With r²SCAN+rVV10, we obtain for a (11-20)-oriented Ni2CuAl5 surface [R3m] (6.9 Å thick film) a work function φ of 4.4 eV.
With HSE06, we obtain for As at the N position (As_N) (6-fold site) in SrHf3N4 [P63/mmc] (1 of 24 replaced) a mean density of states in a window of roughly ±0.4 eV centred on EF of 0.190 states/eV per atom.
Calculations on Sc3Ga4AlAs8 [Pm] with PBEsol yield a V/N of 25 Å3/atom.
Calculations on Ti8MoRh23 [P4/mmm] with PBEsol yield a mean density of states in a window of roughly ±0.4 eV centred on EF of 0.839 states/eV per atom.
With PBEsol, we obtain for a (100)-oriented FeIr2 surface [C2/m] (18.6 Å thick film) (remark: not the ground state) a net magnetization of 0.7 μ_B/atom.
Calculations on B2 MnPd [Pm-3m] with PBEsol+DMFT yield a largest persistent d-electron local moment in the paramagnet of 3.972 μB and a largest equal-time local magnetic moment of any d shell of 4.049 μB.
With LDA, we obtain for the neutral Sn self-interstitial (Sn_i) in TlSnCl3 (thallium trichlorostannate) [P-1] (30-atom supercell) a computed largest Eg near the Fermi energy of 1.013 eV and a computed HOMO-LUMO energy gap ΔEHL of 1.013 eV.
With Stillinger-Weber (force field), we obtain for Zn5Hg3Se4Te4 [Cm] a bulk modulus K of 61 GPa.